Calculated properties

1. ZrTi2N3 in P-3m1, P3m1 order with 17% unlike pairs: DFT-PBE (remark: doubtful: it includes the strain energy of another functional's geometry) relative energy taking the P-3m1 atomic ordering with 33% unlike-species pairs as zero 1.340 meV atom⁻¹
2. Hf3S4Se2 in P-3m1, P-3m1 order with 17% unlike pairs: PET-MAD-S 1.6+D3(BJ) (machine-learned potential) relative energy taking the P-3m1 atomic ordering with 33% unlike-species pairs as zero 0.434 meV atom⁻¹
3. LaIn2N3 in P-3m1, P3m1 order with 33% unlike pairs: DFT-PBEsol relative energy taking the P-3m1 atomic ordering with 33% unlike-species pairs as zero 3.043 meV atom⁻¹
4. Zr4Nb2C3N3 in P3m1: TPSS (remark: doubtful: it includes the strain energy of another functional's geometry) relative energy taking the P-3m1 atomic ordering with 33% unlike-species pairs as zero 0.748 meV atom⁻¹
5. ScInAlN3 in P-3m1, P-3m1 order with 17% unlike pairs: WC (remark: doubtful: it includes the strain energy of another functional's geometry) relative energy taking the P-3m1 atomic ordering with 33% unlike-species pairs as zero -8.382 meV atom⁻¹
6. Au2In6Sn in P-3m1, P3m1 order with 17% unlike pairs: DFT-PBEsol relative energy taking the P-3m1 atomic ordering with 33% unlike-species pairs as zero -3.680 meV atom⁻¹
7. VHfTaC3 in P-3m1, P-3m1 order with 0% unlike pairs: DFT-PBEsol (remark: doubtful: it includes the strain energy of another functional's geometry) relative energy taking the P-3m1 atomic ordering with 33% unlike-species pairs as zero 19.06 meV atom⁻¹
8. Sc2AlN3 in P-3m1, P3m1 order with 17% unlike pairs: DFT-r2SCAN relative energy taking the P-3m1 atomic ordering with 33% unlike-species pairs as zero 5.443 meV atom⁻¹